Relaxed structures from a DFT study of interstitial C near the interface of Al2O3 on 4H-SiC(0001)

They can include metastable forms and reference structures, such as a clean host or a free molecule. Learned potentials proposed many of the starting structures, and made any amorphous part.

A periodic cell (Al50C76H4O81Si75), relaxed in r2SCAN:
286
Lattice="11.0974 0 0 -0.4268 11.0892 0 0.2194 0.2714 24.2736" pbc="T T T"
C 6.433 6.723 0.14
C 8.216 0.856 0.164
C 10.337 3.129 0.21
C 7.32 3.792 0.2
C 4.292 4.48 0.186
C 0.477 8.25 0.163
C 0.059 0.116 0.304
C 5.2 1.576 0.346
C 8.67 8.935 0.274
C 5.609 9.773 0.279
C 2.64 10.503 0.318
C 2.235 2.357 0.375
C 1.295 5.289 0.355
C 9.465 6.028 0.408
C 3.511 7.556 0.446
Si 8.62 2.579 0.801
Si 7.717 5.513 0.842
Si 4.768 6.201 0.829
Si 6.876 8.459 0.775
Si 6.528 0.362 0.88
Si 0.471 1.877 0.862
Si 5.625 3.325 0.858
Si 1.723 7.052 0.892
Si 0.896 9.942 0.875
Si 9.009 10.717 0.882
Si 3.517 1.119 1.004
Si 2.643 4.089 0.977
Si 10.712 4.786 1.042
Si 9.927 7.736 0.982
Si 3.978 9.286 0.997
C 8.615 2.569 2.733
C 4.76 6.251 2.746
C 6.909 8.472 2.712
C 6.493 0.359 2.779
C 3.493 1.094 2.843
C 0.503 1.834 2.765
C 5.62 3.311 2.765
C 2.624 4.062 2.833
C 7.737 5.52 2.755
C 1.766 7.007 2.788
C 9.905 7.741 2.835
C 3.916 9.251 2.842
C 0.934 9.959 2.769
C 9.03 10.692 2.773
C 10.731 4.78 2.874
Si 1.77 0.595 3.417
Si 9.88 1.338 3.393
Si 6.913 2.08 3.394
Si 3.926 2.831 3.437
Si 9.006 4.282 3.42
Si 6.042 5.03 3.404
Si 3.061 5.787 3.424
Si 8.171 7.241 3.395
Si 5.207 7.978 3.389
Si 2.204 8.73 3.431
Si 10.316 9.473 3.42
Si 7.327 10.194 3.394
Si 0.92 3.543 3.451
Si 0.075 6.51 3.464
Si 4.368 10.961 3.451
C 1.775 0.583 5.305
C 9.885 1.33 5.294
C 6.901 2.066 5.294
C 3.918 2.811 5.32
C 0.926 3.537 5.328
C 9.021 4.28 5.311
C 6.043 5.025 5.298
C 3.06 5.769 5.314
C 0.075 6.499 5.337
C 8.176 7.239 5.293
C 5.196 7.975 5.29
C 2.204 8.716 5.317
C 10.318 9.465 5.306
C 7.325 10.187 5.291
C 4.345 10.941 5.325
Si 6.481 0.336 5.926
Si 3.484 1.08 5.932
Si 0.495 1.81 5.935
Si 8.6 2.555 5.93
Si 5.63 3.301 5.93
Si 2.634 4.039 5.941
Si 10.735 4.769 5.942
Si 7.748 5.516 5.929
Si 4.769 6.255 5.933
Si 9.883 7.736 5.929
Si 6.898 8.466 5.928
Si 3.918 9.207 5.934
Si 0.925 9.946 5.937
Si 9.03 10.69 5.921
Si 1.781 6.99 5.952
C 6.47 0.321 7.806
C 3.484 1.068 7.81
C 0.501 1.799 7.816
C 8.595 2.544 7.817
C 5.63 3.294 7.813
C 2.635 4.026 7.825
C 10.737 4.758 7.823
C 7.756 5.511 7.81
C 4.768 6.246 7.819
C 1.779 6.973 7.832
C 9.884 7.729 7.805
C 6.893 8.458 7.812
C 3.912 9.198 7.824
C 0.929 9.929 7.816
C 9.029 10.682 7.805
Si 8.165 0.812 8.44
Si 5.198 1.562 8.426
Si 2.211 2.297 8.446
Si 10.306 3.024 8.438
Si 4.347 4.518 8.447
Si 9.46 6.007 8.447
Si 8.598 8.953 8.442
Si 10.744 11.156 8.437
Si 7.333 3.799 8.459
Si 1.347 5.244 8.461
Si 6.478 6.731 8.461
Si 3.486 7.471 8.459
Si 0.493 8.201 8.452
Si 5.621 9.686 8.464
Si 2.631 10.434 8.451
C 8.145 0.795 10.334
C 5.196 1.563 10.294
C 2.218 2.29 10.35
C 10.294 2.999 10.315
C 4.347 4.502 10.341
C 9.473 6.011 10.318
C 6.481 6.718 10.343
C 0.499 8.179 10.342
C 8.592 8.949 10.318
C 2.63 10.434 10.35
C 10.748 11.132 10.32
C 7.341 3.807 10.374
C 1.343 5.216 10.365
C 3.476 7.459 10.354
C 5.611 9.674 10.369
Si 3.506 1.07 10.944
Si 0.496 1.776 10.905
Si 8.58 2.514 10.896
Si 5.639 3.276 10.925
Si 2.641 4.011 10.941
Si 9.02 10.663 10.906
Si 6.431 0.314 10.975
Si 10.703 4.735 10.951
Si 7.798 5.551 11.033
Si 4.78 6.234 10.954
Si 1.768 6.933 10.957
Si 9.875 7.729 10.957
Si 6.893 8.434 11.005
Si 3.902 9.181 10.954
Si 0.929 9.896 10.952
H 0.531 1.728 12.38
H 4.746 6.205 12.445
O 10.573 4.642 12.532
O 9.093 10.717 12.543
O 6.225 0.392 12.614
O 3.647 1.139 12.62
O 8.466 2.435 12.558
O 5.623 3.17 12.593
O 2.783 3.993 12.617
O 1.84 6.875 12.614
O 9.758 7.883 12.609
O 6.926 8.291 12.604
O 3.802 9.273 12.602
O 0.919 9.7 12.595
O 7.991 5.706 12.661
Al 4.031 2.853 13.539
Al 4.283 10.839 13.478
Al 8.111 7.39 13.556
Al 6.91 2.284 13.721
Al 9.359 4.029 13.654
Al 2.021 8.451 13.658
Al 10.157 9.403 13.679
Al 9.587 1.001 13.772
Al 2.582 5.369 13.928
O 10.348 2.57 14.149
O 10.483 11.068 14.435
O 7.98 0.975 14.6
O 5.131 1.85 14.611
O 7.73 3.709 14.568
O 8.697 8.867 14.612
O 2.725 10.07 14.599
O 3.98 4.333 14.679
O 2.885 7.037 14.71
O 0.475 8.712 14.722
O 2.057 1.604 14.853
O 1.285 4.491 14.934
Al 1.109 10.984 14.854
O 9.756 5.149 15.043
Al 0.742 2.733 15.053
O 5.163 10.406 15.115
O 7.646 6.758 15.241
Al 7.95 5.054 15.726
Al 6.697 11.121 15.763
Al 0.135 5.433 15.934
Al 3.83 9.525 16.029
Al 4.743 1.278 16.236
Al 8.16 8.329 16.214
Al 4.487 4.287 16.36
Al 2.822 7.075 16.472
Al 0.37 8.574 16.523
O 11.035 2.279 16.637
O 0.941 6.845 16.566
O 0.636 10.56 16.601
O 6.254 4.263 16.77
O 4.533 7.945 16.768
O 6.399 1.296 16.884
O 2.305 8.783 16.87
O 7.347 9.94 16.883
O 3.989 2.684 17.046
O 3.499 10.997 17.033
O 3.264 5.41 17.125
O 9.728 8.468 17.128
O 8.893 4.989 17.325
Al 0.288 0.817 17.556
O 0.364 4.624 17.564
Al 6.87 2.827 17.748
Al 10.079 3.475 17.727
O 7.284 7.4 17.692
Al 1.989 10.293 17.889
O 8.581 2.534 18.042
Al 5.616 7.723 18.14
Al 1.954 4.93 18.268
O 1.878 0.889 18.416
Al 8.573 6.374 18.356
Al 3.241 2.011 18.504
O 9.692 11.12 18.524
O 0.554 9.109 18.71
Al 7.09 10.27 18.653
Al 9.826 9.067 18.94
O 5.521 9.408 18.932
O 2.344 3.399 19.145
O 10.684 2.556 19.216
O 4.557 1.187 19.333
O 5.149 6.288 19.271
Al 9.206 1.381 19.383
O 6.173 3.312 19.387
O 9.736 7.197 19.386
O 7.432 0.763 19.483
O 2.11 6.136 19.52
O 2.865 9.739 19.457
O 8.133 9.275 19.598
Al 4.394 10.55 19.72
O 7.973 5.509 19.768
Al 6.332 5 19.913
Al 1.545 8.684 20.058
Al 1.002 2.833 20.191
Al 5.933 1.829 20.546
Al 3.745 6.515 20.453
Al 9.261 6.344 20.923
O 10.115 9.592 20.963
O 1.607 1.373 21.092
O 9.766 1.103 21.15
O 0.617 4.24 21.169
O 2.449 7.648 21.19
O 5.003 11.199 21.293
Al 1.481 5.899 21.416
Al 8.412 9.189 21.406
O 3.294 5.21 21.546
O 5.056 7.388 21.519
Al -0.2 11.22 21.477
O 4.504 2.568 21.61
O 10.963 6.975 21.619
O 7.963 7.435 21.626
O 1.207 9.654 21.597
O 7.345 2.337 21.793
O 6.333 5.05 21.76
O 9.208 4.797 22.017
Al 3.14 1.444 22.093
O 7.384 10.465 22.061
C 4.705 8.566 22.163
Al 2.811 9.229 22.248
Al 8.464 1.016 22.402
Al 6.523 6.785 22.433
Al 7.637 3.98 22.493
Al 10.966 8.596 22.514
Al 4.029 4.039 22.611
Al 5.725 10.159 22.587
Al 10.808 4.284 22.719
O 2.962 10.939 23.043
O 9.29 9.024 23.133
O 11.269 0.32 23.16
O 2.687 2.789 23.185
O 1.156 5.384 23.206
O 3.639 8.062 23.278
H 5.428 1.825 23.525
H 9.741 6.353 23.595

A periodic cell (Al50C76H4O81Si75, charge +1, net moment 1 μB), relaxed in r2SCAN:
286
Lattice="11.0974 0 0 -0.4268 11.0892 0 0.2194 0.2714 24.2736" pbc="T T T"
C 8.176 0.785 0.124
C 10.326 3.069 0.239
C 7.313 3.739 0.241
C 4.279 4.433 0.191
C 6.478 6.654 0.209
C 0.442 8.194 0.229
C 8.681 8.904 0.245
C 5.581 9.619 0.172
C 0.059 0.079 0.298
C 5.174 1.51 0.324
C 3.432 7.51 0.312
C 2.587 10.47 0.303
C 2.208 2.331 0.391
C 1.291 5.231 0.392
C 9.457 5.971 0.431
Si 6.482 0.257 0.807
Si 8.605 2.509 0.808
Si 4.738 6.183 0.781
Si 6.89 8.395 0.785
Si 0.456 1.829 0.899
Si 5.604 3.262 0.859
Si 7.726 5.447 0.908
Si 1.707 7.005 0.892
Si 3.925 9.203 0.921
Si 0.873 9.891 0.9
Si 9 10.672 0.855
Si 3.492 1.067 0.994
Si 2.635 4.048 1.017
Si 9.909 7.69 0.998
Si 10.703 4.734 1.066
C 6.467 0.289 2.726
C 8.598 2.513 2.733
C 4.737 6.219 2.714
C 6.905 8.433 2.708
C 3.471 1.055 2.834
C 0.489 1.795 2.787
C 5.6 3.263 2.759
C 7.728 5.469 2.791
C 1.75 6.962 2.789
C 9.878 7.701 2.846
C 3.892 9.203 2.788
C 0.914 9.919 2.785
C 9.021 10.658 2.753
C 2.616 4.02 2.858
C 10.714 4.736 2.891
Si 1.755 0.553 3.427
Si 9.867 1.294 3.4
Si 6.89 2.02 3.372
Si 3.911 2.784 3.445
Si 8.992 4.229 3.437
Si 6.016 4.99 3.396
Si 3.047 5.754 3.426
Si 8.156 7.2 3.412
Si 5.186 7.943 3.364
Si 2.188 8.687 3.422
Si 10.297 9.435 3.424
Si 7.314 10.155 3.379
Si 4.344 10.908 3.422
Si 0.908 3.505 3.469
Si 0.058 6.473 3.47
C 1.759 0.552 5.312
C 9.869 1.295 5.298
C 6.881 2.024 5.279
C 3.901 2.774 5.323
C 0.91 3.506 5.34
C 9.004 4.241 5.321
C 6.02 4.992 5.292
C 3.045 5.739 5.315
C 0.056 6.469 5.341
C 8.156 7.207 5.302
C 5.178 7.945 5.274
C 2.189 8.685 5.311
C 10.298 9.435 5.309
C 7.309 10.157 5.28
C 4.327 10.904 5.306
Si 6.46 0.3 5.919
Si 3.47 1.045 5.932
Si 0.479 1.779 5.94
Si 8.579 2.517 5.929
Si 5.612 3.266 5.924
Si 2.621 4.008 5.942
Si 10.718 4.738 5.948
Si 7.727 5.483 5.928
Si 4.752 6.227 5.929
Si 1.765 6.962 5.949
Si 9.865 7.707 5.932
Si 6.878 8.438 5.923
Si 3.9 9.176 5.927
Si 0.909 9.915 5.936
Si 9.011 10.66 5.923
C 6.448 0.297 7.805
C 3.467 1.046 7.813
C 0.482 1.777 7.822
C 8.574 2.519 7.818
C 5.614 3.27 7.81
C 2.62 4.003 7.825
C 10.719 4.736 7.827
C 7.737 5.489 7.809
C 4.752 6.226 7.819
C 1.763 6.953 7.83
C 9.866 7.709 7.808
C 6.872 8.437 7.812
C 3.892 9.177 7.822
C 0.911 9.908 7.819
C 9.007 10.661 7.807
Si 8.141 0.791 8.443
Si 5.179 1.541 8.429
Si 2.193 2.277 8.447
Si 10.285 3.002 8.438
Si 4.331 4.498 8.441
Si 9.442 5.988 8.443
Si 0.477 8.181 8.45
Si 8.578 8.934 8.44
Si 10.724 11.135 8.436
Si 7.315 3.779 8.453
Si 1.333 5.226 8.454
Si 6.462 6.71 8.46
Si 3.469 7.452 8.457
Si 5.598 9.664 8.464
Si 2.613 10.415 8.454
C 8.116 0.785 10.343
C 5.177 1.554 10.304
C 10.271 2.989 10.319
C 4.33 4.491 10.337
C 9.46 6.003 10.315
C 0.485 8.17 10.344
C 8.573 8.941 10.318
C 10.724 11.122 10.32
C 2.196 2.282 10.357
C 7.323 3.799 10.368
C 1.332 5.208 10.354
C 6.469 6.703 10.351
C 3.457 7.445 10.357
C 5.584 9.655 10.375
C 2.61 10.428 10.363
Si 0.473 1.766 10.906
Si 8.553 2.508 10.894
Si 5.624 3.271 10.918
Si 2.624 4.005 10.936
Si 10.699 4.73 10.933
Si 0.904 9.892 10.946
Si 8.995 10.659 10.905
Si 6.401 0.295 10.986
Si 3.486 1.072 10.959
Si 7.792 5.537 11.028
Si 4.764 6.22 10.953
Si 1.749 6.921 10.954
Si 9.861 7.726 10.952
Si 6.875 8.424 11
Si 3.873 9.165 10.96
H 0.501 1.715 12.383
H 4.724 6.191 12.446
O 10.613 4.667 12.518
O 9.068 10.741 12.545
O 6.168 0.343 12.62
O 3.626 1.169 12.645
O 8.428 2.467 12.563
O 5.615 3.206 12.595
O 2.768 4.018 12.619
O 1.818 6.874 12.621
O 9.755 7.902 12.608
O 6.92 8.286 12.601
O 3.729 9.255 12.621
O 0.877 9.709 12.599
O 8.031 5.674 12.668
Al 4.025 2.924 13.542
Al 8.133 7.428 13.538
Al 4.227 10.842 13.467
Al 9.339 4.134 13.608
Al 2.015 8.501 13.642
Al 9.548 1.073 13.74
Al 10.153 9.46 13.664
Al 6.896 2.384 13.756
Al 2.527 5.433 13.891
O 10.304 2.649 14.132
O 10.439 11.14 14.43
O 7.946 1.046 14.599
O 5.135 1.978 14.648
O 7.724 3.783 14.608
O 8.728 8.89 14.618
O 2.708 10.154 14.608
O 3.912 4.411 14.709
O 2.85 7.096 14.705
O 0.481 8.824 14.769
O 1.994 1.647 14.915
O 1.254 4.554 14.943
Al 1.053 11.023 14.864
Al 0.692 2.802 15.038
O 9.753 5.298 14.976
O 7.581 6.839 15.199
O 5.125 10.492 15.156
Al 7.986 5.18 15.665
Al 6.675 11.188 15.76
Al 0.117 5.507 15.931
Al 3.79 9.623 16.044
Al 4.729 1.367 16.243
Al 8.153 8.364 16.203
Al 4.384 4.381 16.393
Al 2.782 7.161 16.451
O 10.919 2.401 16.622
O 0.935 6.914 16.588
Al 0.339 8.634 16.58
O 0.514 10.642 16.644
O 4.54 7.935 16.736
O 6.148 4.447 16.812
O 6.397 1.398 16.905
O 2.316 8.882 16.872
O 7.395 10.012 16.853
O 3.993 2.767 17.103
O 3.449 11.119 17.055
O 8.923 5.057 17.242
O 9.691 8.447 17.175
O 3.232 5.557 17.26
Al 0.13 0.935 17.524
O 0.342 4.722 17.591
Al 6.813 2.988 17.692
Al 10.038 3.593 17.716
O 7.336 7.285 17.65
Al 1.877 10.442 17.86
Al 5.631 7.234 17.964
O 8.495 2.752 18.117
O 9.775 0.317 18.425
O 1.752 1.091 18.37
Al 1.846 5.182 18.405
Al 8.656 6.362 18.364
Al 3.183 2.147 18.534
O 0.557 9.043 18.641
Al 7.621 10.615 18.558
O 5.617 10.116 18.827
C 5.324 8.918 18.881
Al 9.907 8.863 19.022
O 10.621 2.694 19.248
O 2.331 3.577 19.188
O 6.143 3.433 19.367
O 9.846 7.111 19.419
O 2.655 10 19.369
O 4.499 1.321 19.51
Al 9.112 1.697 19.499
O 5.305 6.24 19.477
O 8.168 9.258 19.534
O 7.428 0.939 19.614
O 1.67 6.432 19.677
O 8.144 5.425 19.774
Al 4.144 10.692 19.764
Al 1.742 8.413 19.872
Al 6.492 5.028 20.004
Al 1 2.855 20.142
Al 5.931 2.078 20.495
O 3.282 8.08 20.699
O 10.156 9.736 20.845
O 1.527 1.375 21.041
Al 9.437 6.237 20.962
Al 4.409 6.857 20.995
O 9.654 1.208 21.229
O 0.681 4.192 21.212
Al 1.523 5.813 21.441
Al 8.503 9.188 21.375
O 4.486 10.319 21.432
Al 11.171 0.242 21.495
O 1.31 9.162 21.547
O 3.422 5.454 21.603
O 4.449 2.555 21.667
O 11.033 6.862 21.733
O 8.274 7.39 21.673
O 7.228 2.362 21.819
O 6.463 5.132 21.814
O 5.718 7.866 21.772
O 7.259 10.357 21.941
O 9.266 4.685 22.044
Al 2.983 9.325 22.093
Al 2.971 1.464 22.164
Al 8.272 0.942 22.39
Al 5.739 9.584 22.483
Al 7.675 3.959 22.573
Al 3.946 4.071 22.646
Al 6.87 6.794 22.555
Al 0.007 8.492 22.593
Al 10.866 4.194 22.767
O 2.76 10.974 23.048
O 0.401 0.346 23.145
O 9.381 9.142 23.085
O 2.577 2.848 23.184
O 1.228 5.281 23.233
O 3.554 8.072 23.164
H 5.366 1.778 23.505
H 9.729 6.288 23.618

A periodic cell (Al50C76H4O81Si75, charge +1, net moment 1 μB), relaxed in r2SCAN:
286
Lattice="11.0974 0 0 -0.4268 11.0892 0 0.2194 0.2714 24.2736" pbc="T T T"
C 8.164 0.788 0.134
C 10.289 3.039 0.228
C 7.283 3.722 0.214
C 4.248 4.402 0.155
C 6.468 6.633 0.219
C 0.414 8.175 0.175
C 8.652 8.882 0.247
C 5.573 9.657 0.209
C 0.035 0.055 0.284
C 5.152 1.495 0.313
C 1.254 5.192 0.342
C 3.447 7.48 0.292
C 2.564 10.437 0.262
C 2.182 2.294 0.367
C 9.434 5.949 0.412
Si 6.475 0.275 0.839
Si 8.576 2.502 0.81
Si 5.581 3.245 0.842
Si 4.745 6.132 0.762
Si 1.668 6.976 0.82
Si 6.873 8.379 0.784
Si 0.429 1.803 0.882
Si 7.709 5.425 0.898
Si 3.913 9.21 0.9
Si 0.847 9.863 0.869
Si 8.978 10.655 0.852
Si 3.466 1.042 0.971
Si 2.605 4.017 0.983
Si 10.673 4.708 1.042
Si 9.888 7.666 0.976
C 6.452 0.285 2.738
C 8.576 2.502 2.731
C 5.579 3.246 2.744
C 4.716 6.196 2.692
C 1.74 6.941 2.732
C 6.884 8.418 2.702
C 9.001 10.641 2.746
C 3.451 1.028 2.812
C 0.468 1.775 2.77
C 2.593 3.997 2.827
C 7.712 5.448 2.781
C 9.863 7.681 2.826
C 3.87 9.177 2.761
C 0.894 9.896 2.758
C 10.696 4.715 2.869
Si 1.734 0.53 3.41
Si 9.846 1.278 3.393
Si 6.871 2.013 3.377
Si 3.89 2.764 3.426
Si 8.976 4.214 3.433
Si 6 4.97 3.386
Si 3.027 5.73 3.4
Si 0.043 6.452 3.442
Si 8.141 7.18 3.4
Si 5.168 7.92 3.351
Si 2.165 8.664 3.396
Si 10.279 9.415 3.409
Si 7.297 10.139 3.378
Si 4.324 10.889 3.41
Si 0.887 3.485 3.452
C 1.742 0.532 5.295
C 9.851 1.279 5.288
C 6.864 2.011 5.277
C 3.883 2.755 5.306
C 0.894 3.487 5.324
C 8.99 4.226 5.314
C 6.003 4.976 5.28
C 3.027 5.72 5.292
C 0.045 6.451 5.318
C 8.142 7.19 5.29
C 5.16 7.926 5.258
C 2.172 8.663 5.287
C 10.283 9.417 5.294
C 7.293 10.14 5.274
C 4.309 10.883 5.291
Si 6.443 0.283 5.912
Si 3.452 1.026 5.92
Si 0.463 1.761 5.931
Si 8.564 2.502 5.926
Si 5.594 3.25 5.918
Si 2.603 3.99 5.93
Si 10.705 4.721 5.938
Si 7.712 5.467 5.921
Si 4.734 6.209 5.918
Si 1.75 6.943 5.936
Si 9.852 7.689 5.92
Si 6.862 8.42 5.915
Si 3.883 9.156 5.915
Si 0.894 9.895 5.924
Si 8.997 10.642 5.915
C 6.434 0.28 7.795
C 3.453 1.028 7.801
C 0.469 1.76 7.812
C 8.562 2.503 7.812
C 5.599 3.255 7.802
C 2.605 3.988 7.812
C 10.707 4.721 7.818
C 7.723 5.473 7.8
C 4.736 6.21 7.807
C 1.749 6.936 7.818
C 9.854 7.691 7.796
C 6.859 8.42 7.803
C 3.878 9.159 7.809
C 0.899 9.889 7.806
C 8.995 10.643 7.798
Si 8.13 0.773 8.435
Si 5.166 1.525 8.421
Si 2.181 2.261 8.44
Si 10.274 2.987 8.434
Si 7.302 3.763 8.45
Si 4.316 4.482 8.435
Si 9.428 5.972 8.439
Si 0.463 8.162 8.445
Si 8.566 8.916 8.435
Si 2.6 10.398 8.447
Si 10.712 11.117 8.429
Si 1.32 5.21 8.45
Si 6.447 6.694 8.454
Si 3.454 7.436 8.451
Si 5.584 9.647 8.457
C 8.108 0.768 10.331
C 5.166 1.538 10.293
C 2.188 2.267 10.349
C 10.262 2.975 10.316
C 4.317 4.476 10.329
C 9.446 5.989 10.31
C 6.455 6.689 10.343
C 0.473 8.151 10.34
C 8.562 8.924 10.314
C 10.717 11.104 10.312
C 7.312 3.785 10.364
C 1.32 5.194 10.353
C 3.445 7.431 10.35
C 5.573 9.641 10.366
C 2.599 10.411 10.353
Si 0.466 1.749 10.899
Si 8.543 2.491 10.89
Si 5.611 3.256 10.914
Si 2.613 3.991 10.938
Si 10.684 4.718 10.935
Si 4.752 6.206 10.946
Si 0.895 9.871 10.946
Si 8.987 10.643 10.904
Si 6.394 0.282 10.977
Si 3.477 1.055 10.953
Si 7.778 5.526 11.031
Si 1.741 6.906 10.959
Si 9.848 7.71 10.956
Si 6.863 8.409 10.998
Si 3.864 9.153 10.959
H 0.5 1.697 12.373
H 4.714 6.177 12.439
O 10.589 4.674 12.521
O 9.069 10.729 12.54
O 6.169 0.335 12.611
O 3.62 1.147 12.634
O 8.419 2.436 12.552
O 5.601 3.191 12.586
O 2.758 4.007 12.621
O 1.825 6.86 12.626
O 9.742 7.889 12.612
O 6.903 8.273 12.598
O 3.729 9.249 12.618
O 0.874 9.677 12.595
O 8.009 5.681 12.668
Al 4.007 2.908 13.546
Al 4.233 10.831 13.469
Al 9.34 4.128 13.635
Al 8.115 7.424 13.551
Al 9.559 1.056 13.736
Al 6.897 2.362 13.74
Al 2.004 8.49 13.661
Al 10.163 9.442 13.677
Al 2.541 5.436 13.902
O 10.316 2.637 14.105
O 10.475 11.13 14.407
O 7.958 1.03 14.597
O 5.134 1.961 14.627
O 7.73 3.769 14.583
O 8.698 8.91 14.609
O 2.704 10.152 14.616
O 3.93 4.413 14.702
O 2.861 7.101 14.72
O 0.468 8.763 14.776
O 2.03 1.694 14.876
Al 1.084 11.072 14.872
Al 0.697 2.818 15.02
O 1.259 4.569 14.951
O 9.749 5.252 15.031
O 5.132 10.488 15.147
O 7.606 6.828 15.237
Al 7.926 5.139 15.708
Al 6.688 11.182 15.768
Al 0.123 5.511 15.953
Al 3.808 9.622 16.064
Al 4.742 1.366 16.227
Al 8.14 8.386 16.203
Al 4.447 4.399 16.378
Al 2.83 7.169 16.472
O 10.936 2.4 16.591
O 0.971 6.896 16.64
Al 0.364 8.629 16.591
O 0.574 10.687 16.626
O 6.229 4.391 16.74
O 4.522 8.003 16.791
O 6.398 1.378 16.887
O 2.31 8.892 16.898
O 7.367 10.01 16.887
O 4.049 2.783 17.096
O 9.695 8.451 17.147
O 3.476 11.119 17.061
O 3.252 5.534 17.245
O 8.874 5.059 17.296
Al 0.206 0.976 17.562
O 0.32 4.715 17.627
Al 6.838 2.95 17.668
Al 10.018 3.565 17.706
O 7.28 7.451 17.72
Al 1.902 10.476 17.866
O 8.516 2.624 18.08
Al 5.611 7.778 18.165
Al 8.637 6.472 18.333
O 1.831 1.136 18.358
Al 1.873 5.134 18.352
Al 3.282 2.133 18.537
O 9.642 11.191 18.532
O 0.566 9.062 18.626
Al 7.122 10.306 18.667
O 5.53 9.485 18.85
Al 9.876 9.07 18.957
O 10.654 2.547 19.142
O 2.364 3.557 19.177
O 6.154 3.442 19.337
O 4.61 1.221 19.42
Al 9.139 1.451 19.373
O 5.278 6.364 19.412
O 9.799 7.235 19.416
O 2.628 10.114 19.436
O 7.361 0.802 19.544
O 8.181 9.31 19.628
Al 4.303 10.517 19.587
O 8.109 5.502 19.731
O 1.86 6.397 19.701
Al 1.775 8.45 19.797
Al 6.462 5.087 19.924
Al 1.004 2.785 20.065
Al 5.935 2.026 20.43
O 3.462 8.183 20.431
Al 3.94 6.531 20.614
Al 9.351 6.273 20.913
O 1.52 1.331 21.021
O 10.235 9.678 20.98
O 0.544 4.094 21.149
O 9.649 1.21 21.179
Al 1.353 5.691 21.421
Al 8.505 9.175 21.417
O 4.54 10.431 21.381
Al 11.148 0.266 21.477
O 3.173 5.188 21.493
O 1.427 8.921 21.534
O 4.432 2.496 21.603
O 6.436 5.104 21.745
O 10.962 6.803 21.692
O 8.165 7.382 21.667
O 7.209 2.334 21.783
Al 3.074 9.391 21.878
O 9.194 4.681 22.018
O 5.763 8.196 22.014
O 7.344 10.456 21.965
Al 2.989 1.402 22.097
C 4.716 7.326 22.308
Al 8.326 1.017 22.394
Al 7.616 3.952 22.522
Al -0.028 8.491 22.501
Al 5.8 9.923 22.543
Al 3.906 3.987 22.609
Al 6.771 6.752 22.553
Al 10.758 4.123 22.729
O 3.702 8.023 23.024
O 2.757 10.898 22.993
O 0.363 0.316 23.131
O 9.336 9.081 23.106
O 2.581 2.757 23.163
O 1.138 5.201 23.2
H 5.367 1.757 23.492
H 9.698 6.263 23.599
